Calculated properties

1. LaCo2B2 (I4/mmm): r2SCAN V/N 13.2 Å³ per atom
2. VPdNi2Ge2 (P4mm), at 15 GPa: HISS V/N 12.2 Å³ per atom
3. KCu2SbSe4 (I-42m, no. 121): HISS (remark: doubtful: it relaxed to a cell whose proportions differ from the given one's by over 8%) computed min. direct gap 2.167 eV
4. Pb6SeTe5 (C2/m, no. 12): HSE06 computed min. direct gap 1.100 eV
5. AlB3N4 (P-43m, no. 215), at 4 GPa: HSE06 computed bandgap 5.05 eV
6. GaAl3As2P2 (P3m1, no. 156): PET-MAD-S 1.6 (machine-learned potential) lowest optical-branch frequency at the BZ center (negative for an imaginary mode) 58.72 cm^-1
7. C49 ZrSi2: LDA DOS near EF (about ±0.2 eV) 0.221 states/eV per atom
8. InAl3P3As (Pmm2, no. 25), at 1.5 GPa: PBEsol V/N 21.8 Å³ per atom
9. MgCd3Te2SSe (Pm, no. 6): PBEsol hole conductivity effective mass (directional harmonic mean) 0.261 m_0, Voigt–Reuss–Hill shear modulus 14.07 GPa, VRH Young's modulus 38.30 GPa, largest normal-mode wavenumber at the simulation cell's Brillouin-zone center 308.7 cm^-1, E_mix (ref. MgCd3S3Se and MgCd3Te3Se, both Pm) -2.063 meV/atom, isotropic Poisson ratio (VRH) 0.361
10. Ta3NbNi2 (Fmm2): HSE06 computed bandgap 0.00 eV
11. yavapaiite-type BaHfP2O8, uniaxial ε_[001] = +1.5%, ε⊥ = 0: PET-OMat-S (machine-learned potential) strain energy 1.064 meV/atom, uniaxial stress (tension positive) 1.449 GPa
12. CaZr2TeO8 (Cmmm, no. 65), (001) biaxial strain, ε = +3%: HSEsol computed min. direct gap 4.154 eV, strain energy 22.95 meV/atom, average in-plane normal stress (+ tensile, − compressive) 9.438 GPa
13. Ir, +1.6% [110] uniaxial strain: HISS DOS near EF (about ±0.2 eV) 0.644 states/eV per atom, average band velocity magnitude at EF 10.11 10⁵ m/s
14. HgNi (Pm-3m): PBEsol+DMFT computed bandgap 0.00 eV
15. Ca4SbAs (P4/mmm, no. 123): HSE06 ΔEf -0.93 eV per atom
16. Ba2LaTaO6 (R-3, no. 148), (0001) biaxial strain, ε = -2%: PET-OMat-S (machine-learned potential) strain energy 8.183 meV/atom, average in-plane normal stress (+ tensile, − compressive) -3.809 GPa
17. Ca2CdO3 (Immm, no. 71): SCAN computed min. direct gap 3.064 eV
18. BaSrMg4In2Ga2 (Amm2, no. 38): PBEsol (remark: without LO-TO splitting) top zone-centre optical mode 235 cm^-1
19. MgY2Au (P4/mmm, no. 123): HSE06 (remark: without LO-TO splitting) top zone-centre optical mode 230 cm^-1
20. Ga4Al2BP7 (R3m, no. 160): PBEsol lowest optical-branch frequency at the BZ center (negative for an imaginary mode) 47.74 cm^-1, lattice thermal conductivity at room temperature, averaged over x, y and z 16.91 W/m·K, κL (⊥ c, 300 K) 18.05 W/m·K, isotopically pure lattice thermal conductivity κ_pure at room temperature, averaged over x, y and z 17.20 W/m·K
21. ZrGaSi2 (I4/mmm, no. 139): r2SCAN (remark: without LO-TO splitting) top zone-centre optical mode 287 cm^-1
22. In2PSb (I-42d, no. 122): PET-MAD-S 1.6 (machine-learned potential) (remark: without LO-TO splitting) top zone-centre optical mode 307 cm^-1
23. kesterite Cu2ZnGeS4, (110) biaxial strain, ε = -3%: PBEsol V/N 17.5 Å³ per atom
24. In4AlAs4Sb (R3m, no. 160): r2SCAN ρ 5.270 g/cc, average nearest-neighbor distance 2.610 Å, unit-cell edge length a 4.320 Å, lattice constant c 53.08 Å, avg. NN distance at the As site (4 neighbors) 2.622 Å